Task: estimate the r2SCAN+U result for double perovskite Ba2NiMoO6.
Answer: shear modulus 77 GPa and Young's modulus 195 GPa

Task: estimate the HSE06 result for InTa7O19 (P-6c2).
Answer: theoretical band gap 3.70 eV

Task: estimate the r²SCAN result for Ca2SiSe4 (Pnma).
Answer: net moment 0.00 μB per atom

Q: What does r2SCAN+rVV10 give for Ba2SnBi2 (No. 71)?
A: The energy of formation is -0.87 eV per atom.

Q: What does r²SCAN give for the (010) facet of IrCuB (No. 43)?
A: The surface energy is 2.02 J/m².

Task: estimate the r²SCAN result for the (111) facet of K3In3Bi2 (No. 63).
Answer: surface energy 0.20 J/m²

Task: estimate the a thermal average over PBEsol's bands (fitted to HSE06's) result for In2AlP3 (No. 119).
Answer: electrons' conductivity mass on HSE06's bands 0.154 mₑ

Q: What does r²SCAN give for Mg8V5O16 (No. 12)?
A: The density is 4.06 g/cm³, the energy above competing phases is 77 meV/atom and the cohesive energy is 5.61 eV/atom.

Q: What does r2SCAN+rVV10 give for K4ZnBi2 (No. 166)?
A: The shear modulus is 5 GPa and the Young's modulus is 14 GPa.

Q: What does Boltzmann equation in PBEsol give for HfSnO4 (Cmmm) (temperature: 300)?
A: The mean lattice thermal conductivity at 300 K by the Boltzmann equation in PBEsol is 28.96 W/(m K), the lattice thermal conductivity in its worst direction at 300 K by the Boltzmann equation in PBEsol is 22.49 W/(m K), the ratio of the best direction's lattice thermal conductivity to the worst's at 300 K by the Boltzmann equation in PBEsol is 1.82, the mean width of the phonons, as a share of their frequency, at 300 K by the Boltzmann equation in PBEsol is 1.17 % and the share of the lattice thermal conductivity that is tunnelling between modes at 300 K by the Boltzmann equation in PBEsol is 0.97 %.

Task: estimate the r²SCAN result for Tb2PtAl6Si4 (No. 166).
Answer: energy of formation -0.59 eV per atom

Task: estimate the r²SCAN result for Sc2AsSe (No. 74).
Answer: density 4.95 g/cm³, energy above competing phases 12 meV/atom, cohesive energy 5.12 eV/atom and states at Fermi level 0.39 per eV per atom